First-principles data

| Formula | Symmetry | Case | Method | Remark | Result |
|---|---|---|---|---|---|
| gaseous GeCl3(OCH2CF3)⁺ | - | doublet, cation of: trichloro(2,2,2-trifluoroethoxy)germane | ωB97X-D3(BJ) | - | largest ∠Cl–Ge–O 104 ° |
| gas-phase dissociative ionization e⁻ + As(OEt)3 → As(OEt)2 + OEt⁺ (rearranged) + 2 e⁻ | - | - | B2GP-PLYP-D3(BJ)//ωB97X-D3(BJ) | not checked against measurements | thermochemical threshold at 0 K 9.61 eV |
| reaction Al(CH3)(Cp)* → Al(CH3)* + (Cp)* on Al/Rh-terminated RhAl(110) | - | - | optB88-vdW//rev-vdW-DF2 | the same calculation in rev-vdW-DF2 missed its lab check | activation energy from the adsorbed reactant 0.21 eV |
| Ta3B4 | Immm | relaxed using the r2SCAN functional, a the shortest axis and c the longest | GGA-PBEsol | - | ⟨v_F⟩ 7.72 ×10⁵ m/s |
| gas-phase reaction Ti(SiH3)4 → Ti(SiH3)3 + SiH3 | - | - | a collision-limit estimate on ωB97M-V//PBE0-D3(BJ) | not checked against measurements; a species has a lower, rearranged form | upper bound on log10(k∞/s⁻¹) at 200 °C 1.7; upper bound on log10(k∞/s⁻¹) at 300 °C 4.6; upper bound on log10(k∞/s⁻¹) at 400 °C 6.6 |
| isolated neutral Ne–Pb diatomic system | - | lowest electronic state identified | scalar-relativistic r2SCAN | - | HOMO eigenvalue at an interatomic distance of 1.2 Å -4.15 eV; HOMO eigenvalue at an interatomic distance of 1.3 Å -3.97 eV; HOMO eigenvalue at an interatomic distance of 1.4 Å -3.88 eV; HOMO eigenvalue at an interatomic distance of 1.5 Å -3.84 eV; HOMO eigenvalue at an interatomic distance of 1.6 Å -3.84 eV; HOMO eigenvalue at an interatomic distance of 1.8 Å -3.88 eV |
| non-crystalline InGaZnO4 | - | O atom (bonded to 1 In and 2 Ga; 2.80 Å from the defect) at an O vacancy (charge 0; the missing O was bonded to 2 Ga and 1 Zn; nearest metals Ga at 1.6 Å, Ga at 1.6 Å, Zn at 2.0 Å, Zn at 3.8 Å and In at 3.8 Å) | r²SCAN | such values missed their lab check; a learned potential made the glass | C_Q(¹⁷O) 6.34 MHz; asymmetry parameter of the nuclear quadrupole interaction 0.34 |
| (2×1)-reconstructed Ge(100) surface with each dimer capped by one OH and one H and all OH on the same side of the row | - | gain peak (mostly the bend of OH bonded to Ge) in the infrared difference spectrum (after less before, reacting groups only, field normal to the surface, 20 cm-1 line width) of the step O-H* + Hf(NEtMe)4 → O-Hf(NEtMe)3* + HNEtMe, simulation cell of 1.3 nm² | r2SCAN+rVV10 | not checked against measurements; this method's intensities are noisy on Si and Ge, and weak ones by twofold or more; the product may have lower forms | increase in I_IR per cell, reported as one line of the same peak amplitude 18 km/mol |
| CH3NH(a) → CH3N(a) + H(a) on the Si-terminated (111) face of NiSi2 | - | - | harmonic transition-state theory on rev-vdW-DF2 | this method missed its lab check on barriers | decadic logarithm of the forward rate coefficient in s⁻¹ at 200 °C -3.6; decadic logarithm of the forward rate coefficient in s⁻¹ at 300 °C -0.9; decadic logarithm of the forward rate coefficient in s⁻¹ at 400 °C 1.1; base-10 logarithm of the per-site reverse rate constant in s⁻¹ at 300 °C and unit coverages 7.5 |
| gaseous HfCp2Br2 | - | name: dibromobis(cyclopentadienyl)hafnium | ωB97X-D3(BJ) | - | shortest central atom–ligand distance d(Hf–C) 2.477 Å; maximum centre-to-ligand Hf–C distance 2.519 Å; centre-to-ligand Hf–Br distance 2.559 Å; angle Br-Hf-Br 98 °; min ∠(Br–Hf–Cp) 106 °; widest Br-Hf-Cp bond angle 107 ° |
| amorphous SiO2 surface bearing 4.1 OH groups per nm² | - | MoO2Cl2 adsorbed on a full inhibitor layer of 1,2,4-triazole (bound by triazole + OH* → C2H2N3* + H2O; 3.4 per nm²), less one molecule per cell,, supercell area of 1.45 nm² | r2SCAN+rVV10 | one patch of a glass that a learned potential made; the slab has a lower form | shortest distance from the molecule's Mo to an inhibitor's N 2.43 Å; vertical position of the precursor's Mo atom relative to the topmost non-hydrogen atom of the unperturbed layer, positive above 0.6 Å; net Bader charge of the adsorbed molecule -0.11 e |
| gaseous Ru(C6H6)2 | - | name: bis(benzene)ruthenium | ωB97M-V//ωB97X-D3(BJ) | - | C 2p AO contribution to the ionized MO (vertical ionization) 60 %; Ru 4d AO contribution to the ionized MO (vertical ionization) 32 %; r_rms (ionized orbital, vertical ionization) 2.0 Å |